With rev-vdW-DF2, we obtain for GeSb2SeTe3 (R3m, #160) (-1.5% uniaxial strain along [11-20]) an elastic strain energy of 1.189 meV per atom and a stress along the uniaxial loading direction (positive for tension) of -0.850 GPa.
With rSCAN, we obtain for Na6CSe (R-3m) a density of states within about 0.2 eV of the Fermi energy of 0.448 states/eV per atom.
Calculations on BaSc2Si2 (P4mm) with PET-OMAD-S+D3(BJ) (machine-learned potential) yield a formation energy of -0.28 eV atom⁻¹.
Calculations on antifluorite K2O (Fm-3m, #225) (+0.8% uniaxial strain along [111]) with GGA-PBEsol (remark: without LO-TO splitting) yield an ω_max(Γ) of 208 cm^-1.
Calculations on Mg2ZrO4 (Imma, #74) with MACE-MPA-0 (machine-learned potential) yield a B0 of 140 GPa.
Calculations on TiNbSi2 (Immm, #71) with GGA-PBE yield a density of states within about 0.2 eV of the Fermi energy of 0.479 states/eV per atom and a mean carrier speed at the Fermi energy of 5.428 10⁵ m/s.
Calculations on WZr4C5 (R-3m, #166) (on the lattice of WTi4C5) with GGA-PBEsol yield an average nearest-neighbour interatomic distance of 2.141 Å and an average Zr-site bond length (6 nearest neighbors) of 2.169 Å.
With GGA-PBEsol, we obtain for ordered Si0.5Ge0.5 (Imm2, #44) (+0.8% uniaxial strain along [100]) a d_max from Ge to its first coordination shell of 2.443 Å and a mean lateral strain ε_lat of -0.164 %.
Calculations on Pb2HgSe3 (P-3m1, #164) (at 3 GPa) with GGA-PBE yield a unit cell dimension a of 4.247 Å, a length of lattice vector c of 10.19 Å, a ρ of 8.884 g cm⁻³, an average nearest-neighbour interatomic distance of 2.960 Å, a minimum first-shell coordination distance d_min of Se of 2.889 Å and a d_max from Se to its first coordination shell of 3.034 Å.
With GGA-PBEsol, we obtain for A-type Y2O3 a ρ of 5.660 g cm⁻³, an average nearest-neighbour interatomic distance of 2.257 Å, a unit cell dimension a of 3.637 Å, a length of lattice vector c of 5.783 Å and an average Y-site bond length (7 nearest neighbors) of 2.356 Å. Experiment gives Y2O3 (cubic, Ia-3) a density of 5 g/cm³.
With GGA-PBE, we obtain for face-centered cubic Ti a B0 of 109 GPa. As measured, Ti (P63/mmc) has a bulk modulus of 107.7 GPa (293 K).
Calculations on Mn3SiO5 (C2/m, #12) with PBE+U yield a magnetization M of 0.00 μB per atom.
With r²SCAN, we obtain for Nb2O2F3 (C2/c, #15) a calculated Eg of 0.00 eV.
Calculations on ordered Mg0.5Cd0.5SnO2 (P3m1, #156) with PET-OMat-S (machine-learned potential) (remark: without LO-TO splitting) yield an ω_max(Γ) of 543 cm^-1.
With GGA-PBE, we obtain for W2MoSi6 (C222, #21) (+2.25% shear strain between [100] and [001]) an average nearest-neighbour interatomic distance of 2.561 Å, a minimum first-shell coordination distance d_min of Si of 2.552 Å and a d_max from Si to its first coordination shell of 2.709 Å.
With rev-vdW-DF2, we obtain for ZrPdSe4 (P2/m, #10) a minimum first-shell coordination distance d_min of Se of 2.557 Å and a d_max from Se to its first coordination shell of 2.697 Å.
Calculations on Hf2InC MAX phase (P63/mmc, #194) with PET-OMAD-S (machine-learned potential) yield a cell volume per atom of 17.2 Å^3/atom.
With GGA-PBE, we obtain for TaSbO5 (I4mm, #107) a cell volume per atom of 19.1 Å^3/atom.
Calculations on ScPt3B (Pm-3m, #221) with GGA-PBE (remark: doubtful: the average over energy may be far from the value at the Fermi level itself, and can even change the other way) yield a density of states within about 0.2 eV of the Fermi energy of 0.666 states/eV per atom.
Calculations on HgTi3 (Pm-3m, #221) with PET-OMAD-S (machine-learned potential) yield a frequency of the lowest Γ-point optical mode (negative values denote imaginary frequencies) of 140.7 cm^-1.
Calculations on Mg2ZnO3 (P-3m1, #164) (-1.5% uniaxial strain along [0001], other dimensions held) with HSE yield a calculated lowest direct band-gap energy E_dir of 5.219 eV.
Calculations on PbCdSSe (P63mc) with GGA-PBE yield a calculated lowest direct band-gap energy E_dir of 1.226 eV.
Calculations on Cs2KAsI6 (Fm-3m) with GGA-PBE yield a calculated lowest direct band-gap energy E_dir of 2.088 eV.
Calculations on Ge2VO4 (P42/mbc, #135) with PBE+U yield a magnetization M of 0.00 μB per atom.